According to r2SCAN+rVV10, Cs2LiAcBr6 in Fm-3m has a calculated density of 4.45 g/cc, an energy relative to competing phases of 45 meV/atom and a cohesive energy of 3.70 eV per atom.
According to r2SCAN+U, Co3OF4 in Cmcm has a calculated density of 4.44 g/cc and an energy relative to competing phases of 78 meV/atom.
According to r2SCAN+rVV10, CsRbO in F-43m has a calculated density of 4.74 g/cc, an energy relative to competing phases of 37 meV/atom and a cohesive energy of 2.61 eV per atom.
According to r2SCAN+U, FeSnF6 in P-1 has a calculated density of 4.36 g/cc and an energy relative to competing phases of -47 meV/atom.
According to DFT (r2SCAN), Mn3SbTe2 in Cmcm has a calculated density of 6.38 g/cc, a cohesive energy of 3.17 eV per atom and a Fermi-level density of states of 0.27 per eV per atom.
At the r2SCAN+U level, Ba2Fe4Cr2O11 in R-3c shows a calculated density of 4.82 g/cc and an energy relative to competing phases of 7 meV/atom.
According to DFT (PBE), La4Pt3Ge2Te2 in Imm2 has a calculated density of 8.94 g/cc, an energy relative to competing phases of 6 meV/atom, a cohesive energy of 5.41 eV per atom and a Fermi-level density of states of 0.18 per eV per atom.
At the DFT (r2SCAN) level, Sc2AlGe2 in Immm shows a calculated density of 4.72 g/cc, an energy relative to competing phases of 24 meV/atom, a cohesive energy of 4.60 eV per atom and a Fermi-level density of states of 0.47 per eV per atom.
At the DFT (PBE) level, MnCoP in P-62m shows a calculated density of 7.10 g/cc, an energy relative to competing phases of 33 meV/atom, a cohesive energy of 4.74 eV per atom and a Fermi-level density of states of 0.46 per eV per atom.
In the lab, ScO(OH) (orthorhombic, Cmcm) shows a density of 3020 kg/m³. According to DFT (r2SCAN), ScO(OH) in Cmc21 has a calculated density of 3.04 g/cc and a cohesive energy of 5.82 eV per atom.
At the DFT (r2SCAN) level, YCrFeGe2 in I-4m2 shows a calculated density of 6.71 g/cc, an energy relative to competing phases of 4 meV/atom, a cohesive energy of 4.45 eV per atom and a Fermi-level density of states of 0.44 per eV per atom.
At the r2SCAN+rVV10 level, Cs2P3 in Fmmm shows a calculated density of 3.40 g/cc, an energy relative to competing phases of -59 meV/atom and a cohesive energy of 3.06 eV per atom.
At the DFT (r2SCAN) level, Na3RhF6 in P21/c shows a calculated density of 3.80 g/cc, an energy relative to competing phases of -55 meV/atom and a cohesive energy of 3.98 eV per atom.
According to DFT (r2SCAN), Ba3TaAs5 in P6_3/m has a calculated density of 6.34 g/cc, an energy relative to competing phases of 69 meV/atom, a cohesive energy of 4.17 eV per atom and a Fermi-level density of states of 0.92 per eV per atom.
At the r2SCAN+U level, V7O8 in C2 shows a calculated density of 5.18 g/cc and an energy relative to competing phases of 10 meV/atom.
At the DFT (r2SCAN) level, HgTiO3 in R3c shows a calculated density of 8.54 g/cc, an energy relative to competing phases of 70 meV/atom and a cohesive energy of 4.82 eV per atom.